DFT results

When perovskite SrZrO$_3$ with 1 Zr replaced by Ge in a supercell of 8 formula units (stress-free, space group P-1) is calculated with HSE06 on r2SCAN+rVV10 geometries (remark: not checked against measurements), the calculated VBM–CBM gap is 5.38 eV.